Calculated properties

r²SCAN+rVV10 predicts that Heusler PbPd2Sc (110) (9.3 Å film) has a density of states within about 0.2 eV of the Fermi level of 0.567 states/eV per atom.
r2SCAN predicts that Ni2GaS3 (space group Cc) has a density of states within about 0.4 eV of the Fermi level of 0.775 states/eV per atom.
LDA predicts that ordered ZnTa1.5Nb0.5N4 (space group R-3m, no. 166) (remark: doubtful: the cell and its end members may not have kept one structure) has an energy of mixing from ZnTa2N4 and ZnNb2N4 in the Fd-3m structure of 0.575 meV/atom.
PET-OMAD-S (machine-learned potential) predicts that InCu2Ga (space group P4/mmm) has a volume of 15.0 Å³/atom.
vdW-DF3-opt1 predicts that BeBaPH (11-20) (space group P3m1, no. 156) (6.0 Å film) (remark: doubtful: it includes the strain energy of another functional's geometry) has a surface energy of 0.79 J/m2.
r2SCAN predicts that a neutral interstitial carbon atom in PdIrLa4Te2 (space group P2/m, no. 10) (32-atom cell) has a density of states within about 0.4 eV of the Fermi level of 0.558 states/eV per atom.
HSE06 gives ZnSr2NAs (100) (space group P2_1/m, no. 11) (6.5 Å film) a calculated band gap of 0.91 eV.
PBEsol predicts that As substituting for Bi in PbBiO2Cl (space group P21/m) (1 in 8) (remark: doubtful: it relaxed to a cell whose proportions differ from the given one's by over 8%) has a substitution energy of 0.55 eV.
r2SCAN gives a neutral zinc vacancy defect in Zn2Ag7Ca3 (space group C2/m, no. 12) (36-atom cell) a density of states within about 0.4 eV of the Fermi level of 0.451 states/eV per atom.
r2SCAN predicts that Al4RuCoTaTi (space group Pmm2, no. 25) has a volume of 15.1 Å³/atom.
HSE06 predicts that CrCo5Al4 (space group P4/mmm) has a net moment of 0.38 μB/atom.
GAM gives a neutral interstitial fluorine atom in ordered SrHf0.5Ti0.5O3 (space group C2/m, no. 12) (30-atom cell) a net spin moment of the cell of 1 μB and a largest spin moment on one atom of 0.420 μB.